Relaxed structures from a DFT study of interstitial Li in Bi3SbTe6 (R-3m)

They can include metastable forms and reference structures, such as a clean host or a free molecule. Learned potentials proposed many of the starting structures, and made any amorphous part.

A periodic cell (Bi18LiSb6Te36, charge +1), relaxed in r2SCAN+rVV10:
61
Lattice="-4.3691 -2.5225 -10.4233 8.7383 5.045 -10.4233 0 -15.1351 0" pbc="T T T"
Sb 4.345 -7.562 -18.789
Bi 4.408 -0.041 -18.826
Te 2.171 1.253 -17.169
Te 4.364 -10.021 -17.073
Te 2.238 -6.32 -17.082
Te 4.373 -2.526 -17.028
Te 4.382 -12.603 -14.257
Te 2.244 -8.8 -14.197
Te 6.5 -8.789 -14.197
Te 0.004 -5.055 -14.242
Te 4.362 -5.099 -14.191
Te 6.606 -1.225 -14.198
Te -0.014 -12.661 -14.109
Te 2.139 -1.248 -14.111
Bi 2.239 -11.336 -12.463
Bi 0.023 -7.571 -12.486
Sb 4.378 -7.544 -12.478
Bi 6.566 -3.762 -12.488
Bi 4.409 0.041 -12.463
Bi 6.568 3.791 -12.496
Bi -2.217 -11.349 -12.445
Bi -2.168 -3.838 -12.449
Bi 2.175 -3.814 -12.448
Sb -0.016 -0.008 -12.321
Te -2.202 -13.877 -10.404
Te 0.005 -10.1 -10.424
Te 4.383 -10.077 -10.441
Te -2.17 -6.332 -10.425
Te 2.185 -6.305 -10.425
Te 6.542 -6.279 -10.424
Te -0.011 -2.536 -10.406
Te 4.366 -2.512 -10.425
Te 2.185 1.262 -10.424
Te 6.573 1.266 -10.444
Sb 4.384 2.53 -8.529
Bi -0.039 -12.654 -8.386
Bi -2.197 -8.85 -8.362
Bi 2.196 -8.797 -8.403
Bi 6.539 -8.774 -8.399
Sb -0.008 -5.07 -8.368
Bi 4.347 -5.042 -8.363
Bi -2.197 -1.269 -8.354
Bi 2.132 -1.276 -8.388
Bi 6.587 -1.263 -8.404
Te -2.236 -11.386 -6.65
Te 2.231 -11.363 -6.739
Te 0.008 -7.515 -6.657
Te -2.13 -3.824 -6.652
Te 2.128 -3.813 -6.652
Te 4.383 0.052 -6.741
Te 4.365 -7.556 -6.606
Te -0.011 -0.009 -6.593
Li 4.37 -12.603 -5.223
Te -0.002 -10.085 -3.821
Te 2.133 -6.291 -3.766
Te 0.009 -2.589 -3.774
Te 2.201 1.271 -3.68
Sb 0.025 -5.049 -2.058
Bi -0.037 -12.572 -2.024
Te 0.001 -7.566 -0.001
Te 0.001 0 -0.002

A periodic cell (Bi18LiSb6Te36, charge +1), relaxed in r2SCAN+rVV10:
61
Lattice="-4.3691 -2.5225 -10.4233 8.7383 5.045 -10.4233 0 -15.1351 0" pbc="T T T"
Sb 4.389 -7.56 -18.862
Bi 4.354 0.042 -18.817
Te 2.247 -6.315 -17.153
Te 2.131 -13.875 -17.101
Te 4.36 -9.988 -17.082
Te 4.378 -2.498 -17.076
Li 2.121 -3.784 -15.669
Te 4.37 -12.596 -14.257
Te -0.004 -12.676 -14.187
Te 2.221 -8.792 -14.165
Te 6.482 -8.771 -14.188
Te -0.034 -5.05 -14.178
Te 6.607 -1.211 -14.195
Te 4.346 -5.099 -14.128
Te 2.123 -1.225 -14.125
Bi -2.178 -11.354 -12.498
Bi 2.207 -11.358 -12.48
Bi 6.542 -11.311 -12.499
Bi 6.587 -3.75 -12.472
Bi 4.402 0.041 -12.467
Sb -0.02 -15.115 -12.429
Bi -0.002 -7.586 -12.434
Sb 4.358 -7.568 -12.43
Bi -2.21 -3.745 -12.438
Bi 2.15 -3.788 -12.331
Te -2.188 -13.859 -10.423
Te 2.187 -13.87 -10.422
Te 0.003 -10.097 -10.417
Te 4.361 -10.075 -10.415
Te 8.722 -10.058 -10.414
Te -2.194 -6.292 -10.42
Te 2.172 -6.317 -10.399
Te 6.541 -6.279 -10.424
Te -0.029 -2.5 -10.396
Te 4.363 -2.508 -10.424
Te 6.556 1.307 -10.441
Bi 6.572 -1.227 -8.515
Bi 0 -12.634 -8.361
Sb 4.373 -12.572 -8.432
Bi -2.172 -8.836 -8.397
Bi 6.518 -8.788 -8.363
Bi 4.322 -5.055 -8.374
Sb -0.034 -5.045 -8.366
Bi 2.14 -1.266 -8.371
Bi -2.207 -16.367 -8.337
Bi 2.181 -8.838 -8.336
Te -2.231 -11.372 -6.679
Te 2.246 -11.379 -6.654
Te 2.117 -3.806 -6.652
Te 4.376 0.086 -6.71
Te -0.005 -15.127 -6.581
Te -0.012 -7.501 -6.647
Te 4.354 -7.547 -6.581
Te -2.147 -3.791 -6.646
Te -0.003 -10.073 -3.834
Te 2.131 -6.267 -3.766
Te -0.007 -2.553 -3.769
Te 2.22 -13.828 -3.742
Bi -0.009 -12.561 -2.051
Sb 0.018 -5.012 -2.058
Te 0.016 -7.557 -0.025

A periodic cell (Bi18LiSb6Te36, charge +1), relaxed in r2SCAN+rVV10 with forces of up to 0.13 eV/Å left:
61
Lattice="-4.3691 -2.5225 -10.4233 8.7383 5.045 -10.4233 0 -15.1351 0" pbc="T T T"
Sb 4.331 -7.574 -18.827
Bi 4.364 -0.029 -18.83
Te 4.364 -10.03 -17.101
Te 2.215 -6.325 -17.115
Te 2.138 1.235 -17.138
Te 4.35 -2.518 -17.041
Te 4.36 -12.593 -14.284
Te -0.009 -5.042 -14.304
Te 2.236 -8.786 -14.225
Te 6.5 -8.798 -14.231
Te 4.361 -5.09 -14.232
Te 2.109 -1.211 -14.224
Te 6.582 -1.226 -14.209
Te -0.002 -12.68 -14.137
Bi 2.225 -11.314 -12.485
Bi 0.02 -7.535 -12.517
Sb 4.385 -7.539 -12.512
Bi -2.168 -3.802 -12.517
Bi 2.167 -3.762 -12.541
Bi 6.524 -3.755 -12.482
Sb -0.013 -0.024 -12.451
Bi 4.354 0.042 -12.518
Bi 6.562 3.777 -12.53
Bi -2.22 -11.366 -12.367
Te 2.172 -13.86 -10.457
Te -0.013 -10.076 -10.451
Te 4.385 -10.079 -10.469
Te -2.192 -6.313 -10.462
Te 2.178 -6.272 -10.489
Te 6.544 -6.301 -10.461
Te -0.01 -2.522 -10.458
Te 4.346 -2.502 -10.462
Te 6.548 1.266 -10.461
Te -2.205 -13.898 -10.434
Te 8.705 -2.513 -10.434
Bi 2.192 -8.802 -8.529
Sb -0.01 -5.023 -8.458
Sb 4.394 2.522 -8.475
Bi -0.061 -12.634 -8.429
Bi -2.24 -8.838 -8.404
Bi 6.571 -8.84 -8.425
Bi 4.345 -5.01 -8.446
Bi -2.188 -1.278 -8.372
Bi 2.143 -1.236 -8.4
Bi 6.525 -1.24 -8.379
Te 2.238 -11.376 -6.778
Te -2.258 -11.381 -6.691
Te -0.009 -7.491 -6.736
Te 4.387 -7.546 -6.688
Te -2.128 -3.823 -6.691
Te 2.125 -3.801 -6.716
Te 4.356 0.088 -6.698
Te -0.014 -15.123 -6.622
Li 2.259 -8.941 -5.272
Te 2.224 -13.847 -3.779
Te -0.024 -10.099 -3.796
Te -0.009 -2.596 -3.801
Te 2.11 -6.292 -3.749
Bi -0.006 -12.636 -2.063
Sb -0.022 -5.041 -2.047
Te 0.006 -0.013 -0.032

A periodic cell (Bi18LiSb6Te36, charge +1), relaxed in r2SCAN+rVV10 with forces of up to 0.23 eV/Å left:
61
Lattice="-4.3691 -2.5225 -10.4233 8.7383 5.045 -10.4233 0 -15.1351 0" pbc="T T T"
Te 4.368 -5.056 -20.826
Te 4.364 2.518 -20.82
Sb 4.387 -7.61 -18.833
Bi 4.342 -0.02 -18.767
Te 2.131 -13.9 -17.072
Te 4.38 -10.038 -17.082
Te 2.243 -6.335 -17.118
Te 4.364 -2.535 -17
Te 0.002 -12.691 -14.156
Te 4.377 -12.606 -14.237
Te 6.506 -8.8 -14.172
Te 4.375 -5.115 -14.174
Te 0.002 -5.026 -14.168
Te 2.131 -1.24 -14.163
Te 6.614 -1.224 -14.164
Te 2.224 -8.796 -14.123
Bi 2.209 -11.365 -12.45
Bi 6.551 -11.343 -12.454
Bi 6.595 -3.789 -12.477
Bi 4.38 0.036 -12.479
Bi -2.171 -11.405 -12.417
Sb 4.415 -7.555 -12.433
Bi -2.191 -3.789 -12.413
Bi 2.235 -3.781 -12.426
Sb 0.029 -0.013 -12.441
Bi -0.005 -7.571 -12.323
Te -2.181 -13.89 -10.396
Te 2.188 -13.866 -10.411
Te 0.003 -10.115 -10.392
Te 4.366 -10.085 -10.409
Te -2.207 -6.317 -10.385
Te 2.189 -6.321 -10.413
Te 6.567 -6.321 -10.435
Te 0.007 -2.538 -10.407
Te 4.383 -2.509 -10.428
Te 6.548 1.265 -10.413
Bi 4.384 -5.05 -8.494
Sb 4.354 -12.606 -8.371
Bi 2.162 -8.845 -8.36
Bi 6.551 -8.836 -8.374
Sb -0.048 -5.098 -8.424
Bi 2.182 -1.228 -8.399
Bi 6.559 -1.235 -8.359
Bi -0.006 -12.659 -8.332
Bi -2.215 -8.856 -8.343
Bi -2.171 -1.296 -8.346
Te -2.248 -11.411 -6.651
Te -2.125 -3.841 -6.653
Te 2.117 -3.808 -6.738
Te 4.371 0.076 -6.652
Te 2.244 -11.388 -6.639
Te 4.362 -7.569 -6.627
Te -0.005 -7.517 -6.649
Te 0.011 -0.023 -6.582
Li 4.164 -4.932 -5.132
Te 0.025 -10.098 -3.806
Te 2.104 -6.304 -3.686
Te -0.007 -2.594 -3.726
Te 2.248 1.272 -3.733
Bi 0.032 -12.612 -2.052
Sb -0.028 -5.025 -1.982

A periodic cell (Bi36LiSb12Te72, charge +1), relaxed in r2SCAN+rVV10:
121
Lattice="-4.3691 -12.6126 10.4233 -13.1074 2.5225 10.4233 -13.1074 -2.5225 -10.4233" pbc="T T T"
Te -15.336 -3.812 -6.702
Te -13.109 -2.516 -3.786
Te -15.337 -6.263 -3.738
Te -10.867 -6.275 -3.659
Te -17.466 -2.591 -3.748
Te -8.743 -2.581 -3.645
Bi -15.291 -8.829 -2.053
Bi -19.666 -1.264 -2.067
Sb -17.467 -5.051 -2.042
Bi -13.122 -5.006 -2.009
Bi -15.291 -1.261 -2.036
Bi -10.971 -1.253 -1.994
Bi -6.512 -1.253 -1.995
Sb -8.739 -5.042 -1.832
Te -15.285 -11.341 -0.015
Te -17.465 -7.567 -0.015
Te -13.1 -7.563 0
Te -8.742 -7.574 0.033
Te -19.655 -3.786 -0.032
Te -15.291 -3.783 0.001
Te -10.93 -3.781 0.034
Te -6.553 -3.783 0.03
Te -17.483 -0.002 0
Te -13.119 0.001 0.017
Te -8.741 -0.005 0.017
Sb -21.845 -2.523 1.831
Bi -19.654 -13.851 2.028
Bi -15.27 -13.82 1.995
Bi -21.841 -10.094 2.021
Sb -17.474 -10.082 1.992
Bi -13.108 -10.088 2.036
Bi -24.073 -6.315 1.994
Bi -19.614 -6.316 1.995
Bi -15.295 -6.306 2.036
Bi -26.226 -2.553 2.004
Bi -17.461 -2.562 2.008
Sb -13.115 -2.513 2.044
Sb -4.355 -2.508 2.034
Bi -10.92 -6.303 2.068
Bi -6.556 -6.301 2.069
Bi -8.736 -2.522 2.072
Te -21.842 -4.985 3.642
Te -23.972 -1.281 3.65
Te -17.464 -12.534 3.716
Te -24.09 -8.858 3.712
Te -19.592 -8.858 3.713
Te -15.357 -8.866 3.729
Te -13.118 -4.975 3.747
Te -4.356 -4.97 3.743
Te -19.715 -1.292 3.659
Te -15.248 -1.304 3.738
Te -6.482 -1.284 3.746
Te -21.832 -12.6 3.786
Te -13.11 -12.604 3.789
Te -10.868 -8.871 3.751
Te -6.612 -8.87 3.751
Te -17.475 -5.051 3.786
Te -26.211 -5.045 3.78
Te -8.74 -5.044 3.818
Te -10.991 -1.29 3.753
Li -21.845 -2.518 5.206
Te -21.843 -7.575 6.634
Te -13.12 -7.58 6.635
Te -4.364 -7.565 6.618
Te -17.482 -0.002 6.641
Te -8.738 0 6.603
Te -24.086 -11.31 6.672
Te -19.599 -11.315 6.695
Te -15.362 -11.322 6.711
Te -10.866 -11.324 6.708
Te -6.619 -11.317 6.692
Te -26.202 -7.629 6.684
Te -17.491 -7.646 6.708
Te -8.743 -7.642 6.695
Te -15.247 -3.753 6.702
Te -10.995 -3.76 6.68
Te -6.486 -3.754 6.674
Te -13.121 -0.073 6.683
Te -19.718 -3.761 6.774
Sb -26.215 -10.083 8.381
Bi -21.847 -10.092 8.385
Sb -17.482 -10.099 8.431
Bi -13.112 -10.086 8.401
Sb -8.739 -10.09 8.419
Bi -4.371 -10.076 8.378
Bi -19.685 -6.357 8.428
Bi -24.005 -6.343 8.413
Bi -15.298 -6.329 8.394
Bi -10.939 -6.322 8.386
Bi -6.542 -6.317 8.378
Bi -17.465 -2.493 8.42
Sb -13.122 -2.535 8.391
Bi -8.741 -2.521 8.352
Bi -15.3 1.261 8.388
Bi -10.92 1.258 8.355
Te -26.213 -12.603 10.391
Te -8.731 -12.609 10.429
Te -24.029 -8.828 10.424
Te -19.669 -8.839 10.439
Te -15.299 -8.833 10.431
Te -10.922 -8.83 10.424
Te -6.549 -8.827 10.411
Te -17.485 -5.048 10.433
Te -13.115 -5.047 10.418
Te -8.736 -5.042 10.405
Te -15.292 -1.261 10.425
Te -10.924 -1.262 10.392
Bi -24.056 -11.315 12.433
Sb -13.107 -7.571 12.423
Bi -19.664 -11.35 12.477
Bi -15.303 -11.341 12.47
Bi -10.908 -11.338 12.463
Sb -21.843 -7.573 12.466
Bi -17.475 -7.581 12.468
Bi -15.287 -3.785 12.46
Te -17.484 -10.092 14.227
Te -21.861 -10.028 14.162
Te -13.102 -10.015 14.154
Te -15.225 -6.342 14.153
Te -15.233 -8.785 17.097
Te -17.468 -10.089 20.833

A periodic cell (Bi18LiSb6Te36, charge +1), relaxed in r2SCAN+rVV10 with forces of up to 0.19 eV/Å left:
61
Lattice="-4.3691 -2.5225 -10.4233 8.7383 5.045 -10.4233 0 -15.1351 0" pbc="T T T"
Sb 4.393 -7.575 -18.865
Bi 4.309 0.027 -18.773
Te 2.249 -6.294 -17.158
Te 2.095 -13.865 -17.089
Te 4.368 -9.994 -17.101
Te 4.336 -2.497 -17.021
Li 0.142 -7.454 -15.564
Te 4.346 -12.57 -14.252
Te -0.012 -12.657 -14.179
Te 6.485 -8.758 -14.188
Te 4.361 -5.082 -14.189
Te -0.025 -5.004 -14.187
Te 2.108 -1.202 -14.194
Te 6.59 -1.196 -14.202
Te 2.233 -8.778 -14.118
Sb 0.006 -15.116 -12.472
Bi -2.195 -11.346 -12.466
Bi 6.528 -11.306 -12.486
Bi 2.203 -3.745 -12.463
Bi 6.574 -3.743 -12.497
Bi 4.365 0.064 -12.505
Bi 2.18 -11.351 -12.438
Sb 4.396 -7.509 -12.433
Bi -2.226 -3.751 -12.444
Bi -0.031 -7.54 -12.318
Te -2.191 -13.852 -10.425
Te 2.169 -13.851 -10.43
Te -0.022 -10.078 -10.403
Te 4.35 -10.054 -10.419
Te 8.713 -10.06 -10.429
Te -2.235 -6.279 -10.412
Te 2.171 -6.28 -10.429
Te 6.564 -6.284 -10.449
Te -0.017 -2.509 -10.434
Te 4.36 -2.477 -10.448
Te 8.724 -2.494 -10.434
Te 6.529 1.301 -10.439
Bi 4.366 -5.021 -8.513
Bi -2.2 -16.386 -8.381
Bi -0.017 -12.63 -8.351
Sb 4.326 -12.585 -8.403
Bi -2.237 -8.818 -8.355
Bi 2.138 -8.809 -8.386
Bi 6.538 -8.799 -8.392
Sb -0.048 -5.046 -8.428
Bi 2.151 -1.231 -8.405
Bi 6.534 -1.188 -8.407
Te -2.256 -11.372 -6.667
Te 2.231 -11.354 -6.662
Te -0.026 -7.478 -6.668
Te 4.355 -7.538 -6.65
Te -2.143 -3.799 -6.677
Te 2.116 -3.78 -6.724
Te 4.346 0.093 -6.682
Te -0.017 -15.134 -6.605
Te 2.232 -13.831 -3.773
Te 0.004 -10.053 -3.836
Te -0.03 -2.564 -3.764
Te 2.105 -6.249 -3.721
Bi 0.023 -12.574 -2.082
Sb -0.043 -4.993 -2.02

A periodic cell (Bi18LiSb6Te36, charge +1), relaxed in r2SCAN+rVV10 with forces of up to 0.13 eV/Å left:
61
Lattice="-4.3691 -2.5225 -10.4233 8.7383 5.045 -10.4233 0 -15.1351 0" pbc="T T T"
Sb 4.357 -7.489 -18.959
Bi 4.363 -0.051 -18.84
Te 4.384 -9.95 -17.131
Te 2.257 -6.346 -17.102
Te 2.074 1.198 -17.146
Te 4.343 -2.518 -17.017
Li 4.38 2.523 -16.612
Te 0.004 -5.043 -14.257
Te -0.006 -12.673 -14.174
Te 2.241 -8.819 -14.182
Te 6.508 -8.808 -14.18
Te 4.373 -5.114 -14.199
Te 2.126 -1.231 -14.174
Te 6.588 -1.213 -14.184
Te 4.37 -12.61 -13.957
Sb -0.017 -15.141 -12.504
Bi -2.197 -11.339 -12.483
Sb 4.404 -7.573 -12.51
Bi 0.017 -7.547 -12.492
Bi -2.148 -3.788 -12.469
Bi 2.187 -3.799 -12.486
Bi 6.581 -3.777 -12.493
Bi 2.12 -11.317 -12.378
Bi 6.62 -11.31 -12.364
Bi 4.365 -0.073 -12.377
Te -2.183 -13.857 -10.437
Te -0.044 -10.067 -10.398
Te 4.36 -10.082 -10.416
Te -2.182 -6.311 -10.444
Te 2.19 -6.32 -10.424
Te 6.552 -6.3 -10.444
Te 4.366 -2.574 -10.399
Te -4.331 -2.5 -10.394
Te 0.014 -2.53 -10.439
Te 8.728 -2.511 -10.424
Te 2.159 1.248 -10.398
Te 6.556 1.252 -10.417
Sb 0.065 -5.095 -8.538
Sb 4.273 2.468 -8.519
Bi -0.03 -12.607 -8.352
Bi 2.163 -8.844 -8.352
Bi 6.504 -8.809 -8.415
Bi 2.173 -1.29 -8.354
Bi 6.531 -1.271 -8.354
Bi -2.124 -1.226 -8.393
Bi -2.217 -8.808 -8.341
Bi 4.371 -5.084 -8.342
Te -2.269 -11.372 -6.681
Te 2.24 -11.4 -6.677
Te 0.003 -7.483 -6.678
Te -2.052 -3.841 -6.707
Te 2.124 -3.847 -6.684
Te 4.355 0.072 -6.679
Te 4.357 -7.592 -6.592
Te 0.013 0.007 -6.588
Te 0.009 -10.087 -3.832
Te 2.124 -6.268 -3.776
Te -0.011 -2.57 -3.758
Te 2.236 1.291 -3.773
Sb 0.011 -5.009 -2.088
Bi 0.016 -12.578 -2.044

A periodic cell (Bi18LiSb6Te36, charge +1), relaxed in HSE06:
61
Lattice="-4.3691 -2.5225 -10.4233 8.7383 5.045 -10.4233 0 -15.1351 0" pbc="T T T"
Sb 4.336 -7.566 -18.792
Bi 4.402 -0.043 -18.832
Te 2.144 1.238 -17.195
Te 4.359 -10.018 -17.108
Te 2.239 -6.328 -17.116
Te 4.37 -2.532 -17.07
Te 2.253 -8.794 -14.16
Te 6.498 -8.783 -14.164
Te 0.01 -5.051 -14.203
Te 4.363 -5.102 -14.155
Te 6.618 -1.218 -14.161
Te 4.389 2.534 -14.218
Te -0.006 -12.678 -14.085
Te 2.124 -1.234 -14.087
Bi 2.245 -11.336 -12.453
Bi 0.028 -7.565 -12.473
Sb 4.386 -7.537 -12.478
Bi 6.571 -3.761 -12.474
Bi 4.41 0.044 -12.455
Bi 6.572 3.795 -12.485
Bi -2.21 -11.346 -12.436
Bi -2.162 -3.833 -12.44
Bi 2.177 -3.808 -12.437
Sb -0.007 -0.005 -12.302
Te -2.198 -13.877 -10.405
Te 0.007 -10.1 -10.424
Te 4.38 -10.078 -10.444
Te -2.173 -6.324 -10.424
Te 2.186 -6.306 -10.425
Te 6.544 -6.287 -10.424
Te -0.009 -2.533 -10.405
Te 4.364 -2.511 -10.425
Te 2.186 1.262 -10.424
Te 6.568 1.265 -10.444
Sb 4.377 2.526 -8.547
Bi -0.041 -12.657 -8.395
Bi -2.201 -8.852 -8.375
Bi 2.194 -8.803 -8.413
Bi 6.532 -8.779 -8.408
Sb -0.015 -5.074 -8.369
Bi 4.342 -5.047 -8.376
Bi -2.201 -1.272 -8.365
Bi 2.126 -1.275 -8.396
Bi 6.58 -1.266 -8.413
Te 2.245 -11.377 -6.763
Te 4.377 0.067 -6.762
Te -2.247 -11.393 -6.687
Te 0.008 -7.509 -6.694
Te -2.126 -3.828 -6.685
Te 2.117 -3.817 -6.688
Te 4.361 -7.56 -6.647
Te -0.018 -0.011 -6.631
Li 4.371 -12.604 -5.221
Te 0 -10.08 -3.78
Te 2.131 -6.283 -3.732
Te 0.011 -2.595 -3.741
Te 2.228 1.286 -3.654
Sb 0.034 -5.047 -2.056
Bi -0.031 -12.57 -2.017
Te 0 -7.567 -0.001
Te 0.001 0.001 -0.001

A periodic cell (Bi18LiSb6Te36, net moment 1 μB), relaxed in HSE06:
61
Lattice="-4.3691 -2.5225 -10.4233 8.7383 5.045 -10.4233 0 -15.1351 0" pbc="T T T"
Sb 4.333 -7.573 -18.814
Bi 4.394 -0.042 -18.839
Te 2.142 1.237 -17.205
Te 4.36 -10.019 -17.126
Te 2.241 -6.328 -17.134
Te 4.372 -2.531 -17.081
Te 0.008 -5.051 -14.191
Te 4.389 2.534 -14.213
Te -0.01 -12.682 -14.072
Te 2.253 -8.792 -14.147
Te 6.498 -8.784 -14.145
Te 4.361 -5.104 -14.138
Te 2.119 -1.235 -14.072
Te 6.619 -1.221 -14.148
Bi 2.239 -11.335 -12.458
Bi 0.03 -7.569 -12.464
Sb 4.394 -7.539 -12.457
Bi 6.568 -3.757 -12.464
Bi 4.41 0.038 -12.458
Bi 6.572 3.794 -12.479
Bi -2.211 -11.341 -12.434
Bi -2.159 -3.825 -12.434
Bi 2.18 -3.811 -12.435
Sb 0 0 -12.28
Te -2.194 -13.874 -10.405
Te 0.009 -10.104 -10.425
Te 4.376 -10.081 -10.444
Te -2.174 -6.323 -10.425
Te 2.185 -6.306 -10.425
Te 6.545 -6.289 -10.425
Te -0.005 -2.53 -10.405
Te 4.362 -2.508 -10.425
Te 2.186 1.262 -10.424
Te 6.564 1.263 -10.444
Sb 4.37 2.523 -8.57
Bi -0.04 -12.65 -8.391
Bi -2.198 -8.855 -8.385
Bi 2.19 -8.8 -8.415
Bi 6.53 -8.786 -8.415
Sb -0.024 -5.073 -8.391
Bi 4.34 -5.043 -8.385
Bi -2.201 -1.271 -8.37
Bi 2.132 -1.276 -8.391
Bi 6.581 -1.27 -8.414
Te 2.25 -11.375 -6.777
Te 4.381 0.069 -6.776
Te -2.249 -11.391 -6.701
Te 4.363 -7.561 -6.658
Te 0.009 -7.508 -6.711
Te -2.127 -3.828 -6.704
Te 2.118 -3.82 -6.702
Te -0.018 -0.01 -6.636
Li 4.37 -12.608 -5.218
Te -0.001 -10.08 -3.768
Te 2.129 -6.283 -3.715
Te 0.011 -2.593 -3.722
Te 2.23 1.287 -3.644
Bi -0.023 -12.57 -2.011
Sb 0.037 -5.038 -2.034
Te 0.001 -7.567 -0.002
Te 0.001 0.001 -0.001

A periodic cell (Bi18LiSb6Te36, charge +1), relaxed in DD-RSH-CAM:
61
Lattice="-4.3691 -2.5225 -10.4233 8.7383 5.045 -10.4233 0 -15.1351 0" pbc="T T T"
Sb 4.338 -7.565 -18.787
Bi 4.402 -0.044 -18.823
Te 2.15 1.241 -17.167
Te 4.36 -10.02 -17.081
Te 2.237 -6.327 -17.09
Te 4.37 -2.53 -17.035
Te 4.386 2.533 -14.253
Te 2.249 -8.797 -14.188
Te 6.5 -8.784 -14.19
Te 0.008 -5.051 -14.237
Te 4.362 -5.1 -14.182
Te 6.613 -1.22 -14.19
Te -0.006 -12.674 -14.111
Te 2.128 -1.235 -14.113
Bi 2.247 -11.337 -12.462
Bi 0.028 -7.563 -12.483
Sb 4.384 -7.539 -12.482
Bi 6.572 -3.761 -12.484
Bi 4.41 0.046 -12.463
Bi 6.569 3.793 -12.495
Bi -2.212 -11.347 -12.446
Bi -2.161 -3.833 -12.45
Bi 2.175 -3.809 -12.447
Sb -0.009 -0.006 -12.309
Te -2.2 -13.876 -10.405
Te 0.007 -10.1 -10.425
Te 4.381 -10.076 -10.444
Te -2.173 -6.326 -10.424
Te 2.185 -6.306 -10.425
Te 6.543 -6.285 -10.424
Te -0.01 -2.535 -10.405
Te 4.364 -2.511 -10.425
Te 2.185 1.262 -10.424
Te 6.57 1.265 -10.444
Sb 4.378 2.527 -8.541
Bi -0.041 -12.659 -8.386
Bi -2.202 -8.851 -8.365
Bi 2.196 -8.803 -8.403
Bi 6.531 -8.779 -8.399
Sb -0.013 -5.073 -8.365
Bi 4.342 -5.048 -8.366
Bi -2.198 -1.27 -8.355
Bi 2.125 -1.275 -8.388
Bi 6.582 -1.264 -8.403
Te -2.243 -11.391 -6.658
Te 2.242 -11.376 -6.736
Te 0.008 -7.511 -6.667
Te -2.128 -3.827 -6.658
Te 2.121 -3.814 -6.66
Te 4.377 0.063 -6.736
Te 4.363 -7.561 -6.612
Te -0.016 -0.01 -6.596
Li 4.371 -12.604 -5.221
Te 0 -10.082 -3.815
Te 2.133 -6.284 -3.759
Te 0.01 -2.592 -3.768
Te 2.222 1.283 -3.682
Sb 0.032 -5.048 -2.06
Bi -0.03 -12.569 -2.026
Te 0 -7.567 -0.001
Te 0.001 0.001 -0.001

A periodic cell (Bi18LiSb6Te36, net moment 1 μB), relaxed in DD-RSH-CAM:
61
Lattice="-4.3691 -2.5225 -10.4233 8.7383 5.045 -10.4233 0 -15.1351 0" pbc="T T T"
Sb 4.332 -7.571 -18.795
Bi 4.399 -0.044 -18.803
Te 4.357 -10.011 -17.068
Te 2.239 -6.327 -17.078
Te 2.159 1.246 -17.132
Te 4.363 -2.534 -17.002
Te 0.014 -5.046 -14.27
Te 4.392 2.536 -14.279
Te 2.244 -8.796 -14.212
Te 6.493 -8.778 -14.204
Te 4.362 -5.102 -14.195
Te 6.612 -1.227 -14.213
Te -0.007 -12.669 -14.131
Te 2.131 -1.239 -14.133
Bi 2.243 -11.332 -12.482
Bi 0.027 -7.563 -12.501
Sb 4.392 -7.536 -12.477
Bi -2.16 -3.83 -12.47
Bi 6.571 -3.763 -12.501
Bi 4.414 0.041 -12.484
Bi 6.575 3.796 -12.493
Bi -2.207 -11.347 -12.446
Bi 2.177 -3.804 -12.447
Sb -0.004 -0.002 -12.304
Te -2.198 -13.879 -10.405
Te 0.007 -10.1 -10.425
Te 4.382 -10.08 -10.444
Te -2.174 -6.323 -10.425
Te 2.185 -6.306 -10.425
Te 6.544 -6.288 -10.424
Te -0.011 -2.531 -10.405
Te 4.364 -2.512 -10.425
Te 2.186 1.262 -10.424
Te 6.568 1.268 -10.444
Sb 4.374 2.525 -8.545
Bi -0.044 -12.653 -8.365
Bi 2.194 -8.807 -8.403
Bi 6.53 -8.781 -8.379
Sb -0.022 -5.076 -8.371
Bi -2.204 -1.273 -8.356
Bi 2.128 -1.279 -8.367
Bi 6.577 -1.264 -8.403
Bi -2.201 -8.849 -8.348
Bi 4.344 -5.049 -8.348
Te 2.238 -11.372 -6.716
Te 0.009 -7.51 -6.655
Te 4.378 0.057 -6.717
Te -2.242 -11.385 -6.636
Te 4.357 -7.566 -6.579
Te -2.122 -3.833 -6.645
Te 2.127 -3.816 -6.637
Te -0.021 -0.013 -6.57
Li 4.371 -12.606 -5.219
Te 0.007 -10.078 -3.848
Te 2.132 -6.284 -3.771
Te 0.014 -2.6 -3.781
Te 2.214 1.278 -3.717
Sb 0.038 -5.041 -2.053
Bi -0.028 -12.569 -2.047
Te 0.001 -7.567 -0.001
Te 0.001 0.001 -0.001
